MnFe2Si [Fm-3m], -2% biaxial strain in the (001) plane by DFT-PBEsol => m_L (most magnetic element) 0.010 Bohr magnetons, strain energy per atom 2.280 meV per atom, avg. in-plane stress (+ = tension) -2.812 GPa
U2Zr [P6/mmm, hexagonal] by rMS-RPBEl => volume per atom 19.9 Å^3/atom
SiTe3 [P4/mmm, tetragonal] by MACE-MPA-0 (machine-learned potential) (remark: without LO-TO splitting) => highest optical phonon frequency at Γ 116 1/cm
PdFe [Pm-3m, cubic] by DFT-PBEsol (remark: not the ground state) => ΔH_f 0.10 eV per atom